First-principles data

211 MAX phase AlTa2C, r2SCAN lattice parameters and atomic positions / PBEsol + Boltzmann transport with a constant mean free path (remark: not checked against measurements) / transverse ordinary magnetoresistance Δρ/ρ_0 (three-axis mean, B × mean free path = 100 T·nm) 0.74 % / transverse ordinary magnetoresistance Δρ/ρ_0 (three-axis mean, B × mean free path = 1000 T·nm) 29 % / three-axis-averaged longitudinal orbital magnetoresistance at Bλ = 100 T·nm 0.42 % / three-axis-averaged longitudinal orbital magnetoresistance at Bλ = 1000 T·nm 12 %
SiBr3⁻ + SiBr3 channel of DEA to gaseous Si2Br6, parent molecule: hexabromodisilane / r2SCAN-D4//ωB97X-D3(BJ) (remark: not checked against measurements) / 0 K thermochemical threshold energy -0.07 eV
Li2PtSb (space group F-43m), r2SCAN structure / HSE06 / specific Sharvin conductance, (001) plane 0.631 ×10¹⁵ S/m² / specific Sharvin conductance, (110) plane 0.638 ×10¹⁵ S/m² / specific Sharvin conductance, (111) plane 0.664 ×10¹⁵ S/m²
the reaction HCOOH* → HCO* + OH* on Mo(110) precovered with 8.9 Cl per nm², 1.12 nm² cell / r2SCAN+rVV10//rev-vdW-DF2 (remark: the same calculation in rev-vdW-DF2 missed its lab check on clean surfaces' barriers; the layer rearranges into a higher form than its reference, and a lower one may exist) / reaction barrier measured from the adsorbed reactant 0.72 eV / activation energy of the reverse reaction from the separately adsorbed products 1.79 eV / energy of the activated complex relative to the reactant in the gas phase 0.43 eV
4H-SiC(0001) slab with one OH adsorbed on each top-layer Si atom, etch step (*C)3Si(OH) + H2O(g) + H2O(g) → (*C)2Si(OH)2 + *CH + H2O(g) (H2O breaking the Si-C back bond, with a second H2O as the proton's relay), 0.98 nm² supercell / rev-vdW-DF2//r2SCAN+rVV10 (remark: r2SCAN+rVV10 missed its lab check on barriers; a higher saddle may lie on the way; on the hexagonally stacked one of this polytype's two terraces; the saddle covers only a later part of the step) / barrier height ΔE‡ above the adsorbed pre-reaction complex 4.60 eV / ΔE_TS vs. isolated reactants 3.60 eV
non-crystalline InGaZnO4 carrying 6.9 OH per nm² of surface, surface O atom (bonded to H and Zn, and to Si of the adsorbate; donating an H bond to Cl; 0.4 Å above the adsorbate-free surface's top heavy atom) beside reacted SiMe3Cl (split into C3H9Si (on O) and Cl (on In)), areal coverage of 0.86 per square nanometer / r2SCAN on r2SCAN+rVV10 geometries (remark: one small patch, and a learned potential made the glass; the surface is metastable, as it has a lower form; other products may be lower) / Q_Bader of O (ground state) -1.49 e / Bader charge on core-ionised O, counting the hole's positive charge -0.93 e
H interstitial close to the Si(001)/HfO2 interface, 7.9 Å into the Si from interface 2, the lower (001) face of Si against HfO2, bonded to 2 Si at charge +1, bonded to 1 Si at charge -1 / HISS (remark: one site in one model; shallow levels aren't counted; its depth differs with its charge) / thermodynamically stable charge state with the Fermi level at the Si valence band maximum 1 e / stable defect charge at the n-type limit of the Si gap (E_F = E_CBM) -1 e
bare RuAl(110) / r2SCAN+rVV10 / WF 4.82 eV
decomposition of chemisorbed or physisorbed CH3NHCH2CH2N(CH3)CH3 to surface-bound CH3N(CH3)CH2CH2NCH3 and H on Ni/Si-terminated NiSi(111) / harmonic transition-state theory on RPBE//rev-vdW-DF2 / log10(k_f/s⁻¹) at 200 °C 9.1 / log10(k_f/s⁻¹) at 300 °C 9.9 / log10(k_f/s⁻¹) at 400 °C 10.4 / log10 of the reverse reaction rate per site in s⁻¹ at unit coverages and 300 °C 1.7 / log10 of the reactive sticking probability at 300 °C -9.8
gas-phase ion-pair formation e⁻ + GaMe(OAc) → GaMe⁺ + OAc⁻ + e⁻ / ωB97M-V//ωB97X-D3(BJ) (remark: not checked against measurements) / 0 K thermochemical threshold energy 7.68 eV
gas-phase dissociative electron attachment e⁻ + ScCl3(OMe2) → ScCl2(OMe2)⁻ + Cl / B2GP-PLYP-D3(BJ)//ωB97X-D3(BJ) (remark: not checked against measurements; a ground state's spin is unsure) / 0 K thermochemical threshold energy 5.31 eV
alpha-aluminum(III) oxide, Al-vacancy-assisted migration of Al-site Sc, path: the lowest for long-range travel, charge -3 / PBEsol (remark: not checked against measurements) / activation barrier for hopping 2.36 eV